According to PET-OMat-S (machine-learned potential), Be$_2$CLi$_2$Te (No. 99) (remark: doubtful: it relaxed to a cell whose proportions differ from the given one's by over 8%) has a second-order elastic constant C$_{44}$ of 11.93 GPa.

According to LDA, AlFS$_2$Sr (No. 123) has a second-order elastic constant C$_{44}$ of 58.38 GPa.